alpha-cristobalite SiO₂ (101) surface, single silanol coverage 4.9 /nm², reaction O-GaMe2* + H2O + H2O → O-GaMe(OH)* + CH4 + H2O (co-reactant's ligand exchange; following O-H* + GaMe3 → O-GaMe2* + CH4; the grafted Ga is bonded to one O and one OH of the surface), 1.63 nm² slab cell; transition-state theory on rev-vdW-DF2//r²SCAN+rVV10 (remark: r2SCAN+rVV10 missed its lab check on barriers); log10 of the rate constant of crossing the barrier in s⁻¹ (from the adsorbed state, 100 °C): -1.3; log10 of the rate constant of crossing the barrier in s⁻¹ (from the adsorbed state, 200 °C): 1.6; log10 of the rate constant of crossing the barrier in s⁻¹ (from the adsorbed state, 300 °C): 3.5; log10 of the rate constant of crossing the barrier in s⁻¹ (from the adsorbed state, 400 °C): 4.9
otherwise clean Si0.5Ge0.5(001)-2×1, strained to the lattice of Si (−2.0%), reaction SiH2Cl* → SiHCl* + H* (decomposition of an adsorbed fragment; the group's H moves to a surface Si atom that is two bonds from its site, and its Si atom bonds to a surface Ge atom that is two bonds from its site) at the two atoms of one dimer (Si-SiH2Cl and Si-Cl), 2.36 nm² cell; transition-state theory on RPBE//r²SCAN+rVV10 (remark: r2SCAN+rVV10 missed its lab check on barriers; a state with two lone dangling bonds may have a lower, spin-polarized form; one random arrangement of the alloy; the saddle may be that of another motion); log10 of the rate constant of crossing the barrier in s⁻¹ (400 °C): 7.6; log10 of the rate constant of crossing the barrier in s⁻¹ (600 °C): 8.7; log10 of the rate constant of crossing the barrier in s⁻¹ (800 °C): 9.4; log10 of the rate constant of crossing the barrier in s⁻¹ (1000 °C): 9.9